Crystal & Space group & System & Method & Remark & Result \\
\hline
HfZrO4 & Pc & Mg substituting for Hf paired with W substituting for Hf, polar orthorhombic phase, Hf and Zr in alternate (001) planes, charge -2, spin 1, about C1 symmetry, nucleus: O with 1 W at 2.02 Å and 2 Zr at 2.06 to 2.16 Å, 2.02 Å from the atom with the most spin & DD-PBE0 on HSE06 geometries & - & a_iso(¹⁷O) 1.00 MHz; axial component of the ¹⁷O hyperfine tensor, (A∥ − A_iso)/2 2.80 MHz; ¹⁷O quadrupolar coupling constant CQ -2.58 MHz; net unpaired spin inside the atomic Voronoi polyhedron 0.068 electrons \\
4-atom Zn nanocluster on the CH3-capped Si(111) surface, one CH3 per top Si atom & - & lowest-lying isomer found, unreacted with the support & r2SCAN+rVV10 & this method missed its lab check & island binding energy per atom with respect to well-separated adatoms (> 0 if bound) 0.33 eV; excess energy per atom relative to the bulk metal 1.24 eV; binding energy per atom relative to free atoms (positive = bound) 0.44 eV; energy to split into supported clusters of 2 and 2 atoms 1.11 eV \\
layered hexagonal AlN alloyed with Y (33.3% of the cation sublattice), flat layers imposed & - & wz (0001) in-plane lattice, ε∥ = 0%, 1 SQS, Al32Y16N48 & PBEsol & not checked against measurements & energy relative to the wurtzite film 296.8 meV per formula unit \\
Li-Ti co-doped h-BN-like GaN (4.17% Li, 8.33% Ti of cation sites), constrained to be planar & - & fully relaxed Ga42Ti4Li2N48 supercell, one special quasi-random structure & r2SCAN+rVV10 & - & mean Bader net atomic charge on gallium 1.70 e; mean Bader net atomic charge on titanium 2.06 e; mean Bader net atomic charge on lithium 0.88 e; mean Bader net atomic charge on nitrogen -1.70 e \\
hydroxylated m-ZrO2(-111) at a bridging OH coverage of 4.5 nm⁻² & - & C atom (bonded to 3 H and Hf) of intact adsorbed Hf(MeCp)2Me(OMe), surface concentration Γ = 0.75 nm⁻² & r2SCAN ΔSCF on r2SCAN+rVV10 geometries & its lab check passed, but had no case like this & C 1s core-level binding energy (CLBE, from the surface's pre-adsorption vacuum level, aligned to one measured peak) 287.64 eV \\
TiSi2 & Cmcm & Au migration by the interstitial mechanism, axes a < c < b & optB86b-vdW on r2SCAN geometries & not checked against measurements & migration energy along [100] 1.39 eV; activation energy for migration within the (010) plane 1.39 eV; upper-bound activation energy for migration in three dimensions 2.47 eV; solution energy at the highest saddle point, relative to bulk Au 5.29 eV \\
TaB2 & P6/mmm & vacancy-mediated migration of In, substitutional on the Ta site, paired with V_Ta & RPBE on r2SCAN geometries & not checked against measurements; activation energies built on it missed their lab check & activation energy for migration within the (001) plane 5.47 eV; upper-bound activation energy for migration in three dimensions 7.57 eV; peak energy of the highest impurity–vacancy exchange step, measured from the most strongly bound impurity–vacancy pair 0.78 eV \\
MgO & Fm-3m & N migration by the vacancy mechanism, path: the lowest for long-range travel, on O's site, paired with a vacancy of O, charge -1 & PBEsol & a rival form or path lies close; not checked against measurements & volume of migration, defined as +∂Em/∂p 9.6 Å^3; minimum ∂Em/∂ε_biax over orientations, (001) plane, tensile strain positive -227 meV/%; maximum ∂Em/∂ε_biax over orientations, (001) plane, tensile strain positive -81 meV/%; smallest signed change in migration barrier per unit tensile strain over all orientations, uniaxial stress along [110] -201 meV/%; highest change in migration barrier per unit tensile strain over all orientations, uniaxial stress along [110] -13 meV/% \\
Ta3N5 & Cmcm & Ir substituting for Ta, 8f Wyckoff site, 6 N neighbours, mean distance 2.09 Å & DD-RSH-CAM & - & shortest Ir–N separation, defect charge +6 1.75 angstrom; Ir displacement from the ideal lattice site, charge state +6 0.30 angstrom; shortest Ir–N separation, defect charge +5 1.82 angstrom; Ir displacement from the ideal lattice site, charge state +5 0.24 angstrom; shortest Ir–N separation, defect charge +4 1.89 angstrom; Ir displacement from the ideal lattice site, charge state +4 0.17 angstrom \\
ZnF2_ads on platinum (111) & - & - & detailed balance with unit sticking on optB88-vdW//rev-vdW-DF2 & the same calculation in rev-vdW-DF2 missed its lab check on binding energies & base-10 logarithm of the desorption rate constant in s⁻¹ at 200 °C 3.3; base-10 logarithm of the desorption rate constant in s⁻¹ at 300 °C 5.2; base-10 logarithm of the desorption rate constant in s⁻¹ at 400 °C 6.6 \\
lone W adatom on the Zn-alloyed Ru(0001) surface, with Zn in 25% of top-layer sites & - & - & transition-state theory on RPBE with PBEsol's prefactor & not checked against measurements; the added element's arrangement is assumed & hopping rate per path in the easiest direction at 25 °C 7.1e-18 s⁻¹; hopping rate per path in the easiest direction at 100 °C 6.3e-12 s⁻¹; hopping rate per path in the easiest direction at 250 °C 3.8e-05 s⁻¹; hopping rate per path in the easiest direction at 400 °C 0.22 s⁻¹ \\
β-Si3N4(0001) with 6.0 F and 6.0 NH per nm² & - & band of the antisymmetric Si-N stretch of NH bonded to two Si (mixed with the bend of NH bonded to two Si; Si-F stretch of F bonded to Si; 9 modes per cell), 1.5 nm² cell & PBEsol & not checked against measurements; rough, from few k-points & integrated IR absorption intensity per cell, summed over both in-plane polarisations 3000 km/mol \\
polar orthorhombic HfO2 & Pca2_1 & Al substituting for Hf paired with Al substituting for Hf, charge -1, spin 1/2, about C1 symmetry, nucleus: O with 1 Al at 2.03 Å, 2 Hf at 2.05 to 2.16 Å and 1 O at 2.23 Å, 2.23 Å from the atom with the most spin & DD-PBE0 on HSE06 geometries & this charge is never the stable one; the electron may be partly the host's own & a_iso(¹⁷O) -60.0 MHz; axial component of the ¹⁷O hyperfine tensor, (A∥ − A_iso)/2 -40.2 MHz; ¹⁷O quadrupolar coupling constant CQ -2.77 MHz; net unpaired spin inside the atomic Voronoi polyhedron 0.241 electrons \\
elementary step Co(CH3C(O)CC(CH3)O)(acac)_ad → Co(acac)_ad + CH3C(O)CC(CH3)O_ad on the Co/Si-terminated (110) face of CoSi2 & - & acac: acetylacetonate & r2SCAN+rVV10//rev-vdW-DF2 & the same calculation in rev-vdW-DF2 missed its lab check; the barrier may be too low, as DFT didn't follow the whole path; the barrier may be far too high, as the path may not begin at the reactant's lowest pose & intrinsic activation energy of the surface step, from the adsorbed reactant 0.35 eV \\
the reaction CH2C(CH)NH* → CH2C(CH)N* + H* on Al/Cu-terminated θ-CuAl2(101) & - & - & optB88-vdW//rev-vdW-DF2 & the same calculation in rev-vdW-DF2 missed its lab check; a pose that displaces a surface atom is lower & intrinsic activation energy of the surface step, from the adsorbed reactant 1.07 eV \\
Al3Hf & I4/mmm & N at an interstitial site paired with a vacant Hf site, tetragonal D0_22-ordered, space group I4/mmm (No. 139) & LAK + defect scattering theory & not checked against measurements & orientationally averaged specific residual resistivity (dilute limit) 34.9 μΩ cm per at.% \\
clean Ni(111) & - & ordered monolayer of the carboxylic acid C12H25NO2 (R-COOH → RCOO* + ½ H2, R = 11-aminoundecyl), 4.81 molecules per square nanometre, with 1 in the computational cell & optB88-vdW on rev-vdW-DF2 geometries & not checked against measurements & ΔE_rxn per molecule (vs uncoated surface + gas, negative if favourable) -2.38 eV \\
GaAs & F-43m & zinc on the gallium sublattice at the Ga-core Lomer dislocation, Burgers vector 1/2⟨110⟩, line along ⟨110⟩, glide plane (001), core structure: 5/7 ring, one defect per 16.0 Å of line & HSE06 on r2SCAN geometries & the same calculation in r2SCAN missed its lab check in Si; may be much too strong, as the cell's other dislocations add to the shear; includes the potential of a charged line, which depends on the cell; the crystal between the cell's cores is strongly sheared & binding energy to the dislocation (positive = attractive) at a Fermi level 0.28 eV above the VBM 0.38 eV; binding energy to the dislocation (positive = attractive) at a Fermi level 0.69 eV above the VBM 0.08 eV \\
amorphous Ta2O5 with 4.7 OH groups/nm² & - & surface O atom (bonded to H and 2 Ta, and to Zr of the adsorbate; donating an H bond to N; 1.7 Å below the adsorbate-free surface's top heavy atom) beside the adsorbed product of the step O-H* + Zr(NMe2)4 → O-Zr(NMe2)3* + HNMe2, surface concentration Γ = 0.79 nm⁻² & r2SCAN ΔSCF on r2SCAN+rVV10 geometries & its lab check passed, but had no case like this; one small patch, and a learned potential made the glass; the surface is metastable, as it has a lower form; the product may have lower forms & O 1s core-level binding energy (CLBE, from the surface's pre-adsorption vacuum level, aligned to one measured peak) 536.66 eV; O 1s binding energy shift relative to the substrate peak 1.43 eV; initial-state contribution to the O 1s core-level shift relative to the substrate peak 0.63 eV; final-state component of the O 1s CLS (referenced to the substrate line) 0.80 eV \\
bixbyite Y2O3 & - & Sb substituting for Y, 6-coordinate Y site, mean Y–O bond length 2.28 Å, spin-only moments 0 μB (charge 0) and 1 μB (charge -1), charge 0 in a higher-lying local minimum & HISS + one-dimensional multiphonon theory with HSE06 coupling & one charge is never the lowest (negative U); the carrier changes its orbital on the way; one vibration describes it poorly; from an extrapolated curve; such values missed their lab check badly, and real capture can be far faster & σn (direct multiphonon, 300 K, q = 0) 2.6e-17 cm² \\
clean Cu(100) & - & Ge atom (in GeH3; bonded to 3 H, and to 4 Cu of the surface) of reacted GeH4 (split into GeH3 (on Cu) and H (on Cu)), surface concentration Γ = 0.99 nm⁻² & PBEsol ΔSCF on r2SCAN+rVV10 geometries & not checked against measurements; a 3p hole stands in for the 3d one; other products may be lower & XPS chemical shift of Ge 3d5/2 vs. Ge bonded to 4 H in GeH4(g) (adsorbate-free surface work function added) -2.53 eV \\
3C-SiC & F-43m & O on C's site next to P on Si's site, 3C polytype, charge +1, C3v symmetry, atom: the defect's P, with 3 C as neighbours & r2SCAN & - & largest wavenumber from the one-atom partial Hessian (rest of the lattice frozen) 449 cm-1; single-atom vibrational frequency along the axis of intermediate stiffness with all other atoms frozen 443 cm-1; ν̃_E (softest axis, all other atoms fixed) 366 cm-1 \\
clean hexagonal La2O3(0001) & - & ordered monolayer of the sulfonic acid C8H18O3S (R-SO3H → RSO3* + H*, R = octyl, H* on a surface anion), 2.99 molecules per square nanometre, with 2 in the computational cell & optB88-vdW on rev-vdW-DF2 geometries & not checked against measurements; includes a rearrangement of the surface & ΔE_rxn per molecule (vs uncoated surface + gas, negative if favourable) -3.54 eV \\
interstitial O near the interface of SiO2 on Si(001) & - & 0.4 Å into the Si from interface 1, bonded to 2 Si at charge +2, bonded to 2 Si at charge -2, Fermi level at the VBM of Si, against O2 molecules & r2SCAN & one site in one model; includes a wider rearrangement of the stack; its rebonding leaves an atom further out short of a bond; not checked against measurements & formation energy of the -1 charge state -1.04 eV; formation energy of the -2 charge state 0.01 eV \\